Computed values

[PET-OMat-S (machine-learned potential)] AuCu3-type ScGa3: bulk modulus = 72 GPa